DFT results

Crystal & System & Theory & Remark & Result \\
\hline
β-Si3N4(0001) with 6.0 OH and 6.0 NH per nm² & tetrakis(tert-butoxo)hafnium adsorbed, 1.50 nm² cell, gas at 10 Pa & transition-state theory on optB88-vdW//r2SCAN+rVV10 & not checked against measurements; the slab has a lower form & log10 of the equilibrium fractional coverage by the intact molecule, ignoring reactions (250 °C) -5.2 \\
bare Ru(0001) slab & MoO2Cl2 adsorbed on a full inhibitor layer of butylphosphonic acid (bound by BuPO3H2 → PC4H10O3* + ½ H2; 5.7 per nm²), less one molecule per cell,, cell footprint 1.57 nm², gas pressure set to 10 Pa & transition-state theory on optB88-vdW//r2SCAN+rVV10 & not checked against measurements; the reference layer relaxed to a lower form; with estimated vibrations & log10 of the equilibrium fractional coverage by the intact molecule, ignoring reactions (400 °C) 0.0 \\
TiN (100), bare & WCl5 adsorbed, cell footprint 1.16 nm², gas pressure set to 10 Pa & transition-state theory on r2SCAN+rVV10 & not checked against measurements & log10 of the equilibrium fractional coverage by the intact molecule, ignoring reactions (250 °C) 0.0 \\
bare W(110) & NH3 adsorbed on a full inhibitor layer of aniline (bound by aniline → C6H6N* + ½ H2; 2.0 per nm²), 1.48 nm² cell, gas at 10 Pa & transition-state theory on optB88-vdW//r2SCAN+rVV10 & r2SCAN+rVV10 missed its lab check on layers' densities and losses; the reference surface relaxed to a lower form & log10 of the equilibrium fractional coverage by the intact molecule, ignoring reactions (250 °C) -6.2 \\